Simulation summary

## cubic Y₂Zr₂S₇ [Fd3̄m, no. 227]
SevenNet-0 (machine-learned potential) results
atomic volume: 23 Å^3/atom

## orthorhombic GaVO₄ [Pnc2, no. 30], at the lattice parameters of GaNbO₄
HSE results
calculated lowest direct band-gap energy E_dir: 3.176 eV

## Ge4SF6 [R3]
r2SCAN+rVV10 results
hole conductivity effective mass (directional harmonic mean): 1.108 m_e

## TaS2, sheet, +2.4% uniaxial strain in its plane, at right angles to a shortest lattice vector, other dimensions held
r²SCAN results
average distance from each atom to its closest neighbor: 2.478 Å
separation of the outermost nuclei along the surface normal: 3.077 Å
shortest Ta nearest-neighbour distance: 2.478 Å
largest Ta–ligand distance in the first coordination shell: 2.496 Å